{"compound": "ordered Ge0.5Si0.5O2", "space_group": "Pmn21", "system": "(100) slab, 4.1 Å film", "method": "PBEsol", "remark": "doubtful: it includes the strain energy of another functional's geometry", "specific surface energy [J/m2]": 2.41}
{"compound": "SnSi2CGe2", "space_group": "P3m1", "system": "P substituting for Ge (3-fold site), under -2% of biaxial strain in the (0001) plane (on the ordered crystal's own axes), 1 in 8", "method": "MACE-MPA-0 (machine-learned potential)", "substitution energy E_sub [eV]": -0.51}
{"compound": "AlIn5WO12", "space_group": "P1", "method": "PBEsol", "remark": "doubtful", "reciprocal of the direction-averaged inverse hole effective mass [m_0]": 2.772}
{"compound": "CdZn2S3", "space_group": "I-4m2", "system": "gold-on-cadmium substitution (Au_{Cd}), 1 in 5", "method": "PBE+D3", "remark": "doubtful: the moment doesn't fit the electron count, so bands are partly filled on this k-mesh", "total spin magnetic moment of the cell [μ_B]": 0.852, "largest local spin magnetic moment μ_spin [μ_B]": 0.213}
{"compound": "tetragonal WSi2", "space_group": "I4/mmm", "system": "(001) surface, 11.7 Å film", "method": "rev-vdW-DF2", "specific surface energy [J/m2]": 2.70}
{"compound": "Na2HCl", "space_group": "R-3m", "method": "PBEsol", "ΔHf [eV/atom]": -1.00}
{"compound": "rutile-type CaBr2", "space_group": "P42/mnm", "system": "(001) slab, 8.8 Å film", "method": "PBE", "E_vac − E_VBM [eV]": 6.67}
{"compound": "PtSn4", "space_group": "Ccce", "system": "(001) slab, 12.7 Å film", "method": "LDA", "average nearest-neighbour interatomic distance [Å]": 2.679, "vertical distance between the film's topmost and bottommost nuclei [Å]": 11.55, "minimum interatomic distance [Å]": 2.614}